crystal; case; method; remark; stable charge state q at E_F = E_V (GaN) [e]; favored charge state under n-type-limit conditions, E_F = E_C of GaN [e]
O vacancy with added NH near the interface of SiO2 on the polar faces of GaN; 0.7 Å into the amorphous SiO2 from interface 1, the Ga face, (0001), of GaN against SiO2; HISS; "one site in one model; shallow levels aren't counted"; 2; 0.00